DFT results

## GaBiPAs [#156]
DFT-PBE results
mean atomic volume: 28.6 Å³/atom

## Ba2ZrSnO6 [P4/mmm]
DFT-PBEsol results
εs: 34.0

## Zn₆MoV [#123], +2.4% biaxial strain in the (100) plane, other dimensions held
PW91 results
density of states N(E) averaged over approximately EF ± 0.2 eV: 0.333 states/eV per atom

## Hf4CN2 [I4/mmm]
PET-MAD-S 1.6 (machine-learned potential) results
remark: without LO-TO splitting
maximum zone-center phonon frequency (no LO-TO splitting): 639 cm-1